NbReS4, 2D form, biaxially strained in plane by +0.8% / DFT (PBE) (remark: doubtful: the k-points may have missed a band edge, or a crossing of bands) / effective mass of electrons 0.83 m_e